Calculated properties

Compound  Space group  Theory  Remark  Average volume per atom [Å^3/atom]
Bi2Te2O7  C2/m  DFT-PBEsol  -  16.1
monoclinic Ba3IrO6  C2/m  MACE-MPA-0 (machine-learned potential)  not the ground state  17.5
orthorhombic HfNb3O8  Pmmm  SevenNet-0 (machine-learned potential)  -  12.4
orthorhombic AsBrCdHg  Pmma  rVV10  -  31.9
Cs2MgSn  Cmcm  PBEsol+D3  -  44.2
pyrite-type CdSe2  -  DFT-PBEsol  -  24.1
rhombohedral As7PSc3Y5  R3m  DFT-r2SCAN  -  23.0
Ru2PdNiGe4  Pm  PET-OMat-S (machine-learned potential)  -  15.1